Compound	Space group	Functional	Average electron effective mass [mₑ]
C₁₉H₁₅BrO₃	P-1	r²SCAN+rVV10	5.00
NaLa₂WO₆	P2₁/c	r²SCAN+U	6.80
YAB (YAl₃(BO₃)₄)	-	r2SCAN meta-GGA	4.00
Ca₄CdO₅	I4/m	r2SCAN meta-GGA	0.43
Ba₃AlAs₃	Cmce	r²SCAN+rVV10	0.71
C₅H₅N₅O₂	P-1	r²SCAN+rVV10	11.00
LaVSe₄	P-1	r²SCAN+rVV10	2.20
C8H15Cl3HgN2	Cc	r²SCAN+rVV10	2.70
C₁₂H₇LaN₂O₇	Cc	r²SCAN+rVV10	2.80
CrP₃O₉	C2/c	r²SCAN+U	37.00
Sr2CaBr6	P42/mnm	r²SCAN+rVV10	0.39
PbSbO(PO₄)	P-1	r2SCAN meta-GGA	0.74
MnSn₂(BO₃)₂	C2/m	r²SCAN+U+rVV10	0.48
Tl₂Y₂US₆	C2/m	r²SCAN+rVV10	9.20
K₃BiNi₂O₆	C2/m	r²SCAN+U	0.61
KAgBaCl₄	P2₁/m	r²SCAN+rVV10	0.50
LiCmO₂	P2₁/c	r2SCAN meta-GGA	0.96
Na₃BP₂	P2₁/c	r2SCAN meta-GGA	1.20
Ce₃PN₅	I4/mcm	r2SCAN meta-GGA	8.30
CaCuSF	P4/nmm	r2SCAN meta-GGA	0.40
MoSBr	F-43m	r2SCAN meta-GGA	0.77
Li₂PtH₄	I4/mmm	r2SCAN meta-GGA	0.38
C₅H₄LiNO₃S	P-1	r²SCAN+rVV10	16.00
CsBePaS₄	P2₁/m	r²SCAN+rVV10	9.40